Simulation summary

TaNbC in P3m1 / PET-OMAD-S (machine-learned potential) / K0: 210 GPa
TiWO4 in Pc, No. 7 / PET-OMat-S (machine-learned potential) / K0: 159 GPa